Computed values

With DFT-r2SCAN, we obtain for Ru on Pt's site at the coherent twin boundary on (111) in Pt (No. 225) a magnetic moment of the ruthenium atom on the lattice site closest to the fault of 1.63 Bohr magnetons and a magnetic moment of Ru far from the fault of 1.58 Bohr magnetons.